DFT results

In₃Mg in Pm3̄m by vdW-DF-cx (remark: without LO-TO splitting) -> highest Γ-point phonon frequency 163 cm-1